When a 2D form of CrBr₂Cl is calculated with PW91 (remark: doubtful: the cell and its end members may not have kept one structure), the ΔE_mix vs. isostructural 2D CrCl₃ and 2D CrBr₃ is 2.677 meV atom⁻¹.